hybrid DFT (HSE06) predicts that wz-GaN:Mg,Mo with 37.5% Mg and 12.5% Mo as percentages of all cation sites (cell and ions relaxed to zero stress, single Ga₂₄Mg₁₈Mo₆N₄₈ SQS cell) (remark: not checked against measurements) has an electromechanical coupling kt² of 5.0 %.